| compound | symmetry | method | volume [Å³/atom] |
|---|---|---|---|
| Rb$_3$CeSc$_2$S$_6$ | C2/m, monoclinic | r2SCAN+rVV10 | 25.9 |
| BaSrPd4 | F-43m | r²SCAN | 20.9 |
| C$_{18}$H$_{14}$Cl$_2$N$_2$Pt | C2/c, monoclinic | r2SCAN+rVV10 | 10.4 |
| SrCu$_2$Si | R$\bar{3}$m, rhombohedral | r²SCAN | 19.5 |
| LaGa$_2$Al | Amm2, orthorhombic | r²SCAN | 21.8 |
| Y4ZrCo5 | P4/mmm | r²SCAN | 18.8 |
| NiSn$_4$ | P4/mmm, tetragonal | r²SCAN | 23.7 |
| CrON | C2/m, monoclinic | r²SCAN | 8.4 |